Simulation summary

According to r2SCAN, an In atom (bonded to 5 O at 2.08 to 2.16 Å) in low-density amorphous structure of InGaZnO4 at 4.75 grams per cubic centimetre (defect-free, quenched sample 4) (remark: such values missed their lab check, which had only other elements; a learned potential made the glass) has a ¹¹⁵In quadrupole coupling C_Q (eQV_zz/h) of 241 MHz and an asymmetry ηQ of the quadrupole coupling tensor of 0.62.